DFT results

Compound; Case; Theory; Remark; Minimum P–F bond length [angstrom]; Largest bonded P–F distance [angstrom]; Adsorbate–substrate bond distance d(P–O) [angstrom]; z − z(top heavy atom of the adsorbate-free surface) [angstrom]
hydroxylated α-Al2O3 (0001) facet with bridge-bonded OH at a surface concentration of 15.3/nm²; P atom (bonded to 5 F, and to O of the surface) of intact adsorbed PF5, surface coverage 0.73 nm⁻²; r2SCAN+rVV10; "at best metastable, as a reacted form is lower; a bond of the surface opens"; 1.58; 1.63; 1.78; 2.3